First-principles data

## substitutional Sc at the Ni site 0.1 Å below the Ni/Si-terminated NiSi(010) surface, lattice parameters b < a < c, Sc moves off the lattice site on relaxation
rev-vdW-DF2 results
remark: metastable, as a structure with a displaced host atom lies lower
vertical offset of Sc above the highest atoms of the clean substrate: 0.68 angstrom
off-site relaxation distance of scandium: 1.05 angstrom
shortest Sc–Si distance: 2.63 angstrom
shortest Sc–Ni distance: 2.70 angstrom
Bader charge on Sc: 1.39 e
maximal displacement magnitude among host atoms: 0.25 angstrom